compound  space group  system  method  remark  surface energy [J/m2]
TiTaSi2(100) surface  Immm  7.1 Å film  WC  doubtful: it includes the strain energy of another functional's geometry  2.25
Mo3InTe3(0001) surface  P6_3/m  11.5 Å film  DFT (PBE)  -  0.74
monoclinic Cr3Te4(110) surface  -  11.2 Å film  SevenNet-0 (machine-learned potential)  -  0.45
HgSb4(001) surface  P2_1/c  19.1 Å film  PET-OMAD-S (machine-learned potential)  -  0.37
Zn2GeO4  I-42d  (110) surface, 12.6 Å film  PET-OMAD-S (machine-learned potential)  -  0.91
MoP2  C2/m  (100) surface, 14.7 Å film  DFT (LDA)  doubtful: it includes the strain energy of another functional's geometry  1.83
MoP  P-6m2  (11-20) surface, 6.5 Å film  PW91  doubtful: it includes the strain energy of another functional's geometry  2.29
MoPt2-type VPt2(010) surface  Immm  7.6 Å film  MEAM (force field)  -  2.70
cassiterite (tin dioxide)  -  (100) slab, 9.5 Å film  PBE+D3  -  1.34
ordered AlP0.5As0.5(100) surface  P-4m2  9.9 Å film  PBE+D3  doubtful: it includes the strain energy of another functional's geometry  0.97
TaVH(010) surface  Cm  6.4 Å film  MACE-MPA-0 (machine-learned potential)  -  2.47
geikielite (magnesium titanate)  R-3  (0001) slab, 18.5 Å film  PET-OMAD-S (machine-learned potential)  -  1.11
SrCu2O3  Pmmn  (100) surface, 6.0 Å film  DFT (PBE)  -  0.79
wurtzite aluminum phosphide(10-10) surface  P6_3mc  16.7 Å film  AM05  -  0.84
Hf2V2CN3(010) surface  C2/m  4.6 Å film  PET-OMAD-S (machine-learned potential)  -  2.64
ordered W0.5Mo0.5Si2(110) surface  P4/mmm  9.0 Å film  DFT (r2SCAN)  -  2.36